We ran r²SCAN+D3(BJ) on ordered BaGe0.5Si0.5N2 in I-4 and found that its ΔH_f is -1.00 eV/atom.
We ran DFT (LDA) on Sr8RuIr3 in Pm-3m and found that its density of states within about 0.4 eV of the Fermi energy is 0.673 states/eV per atom.